Computed values

Crystal  Symmetry  System  Functional  CBM depth below vacuum [eV]
RhPoBr  C2/m  sheet, 2 layers  HSE06+D3  3.83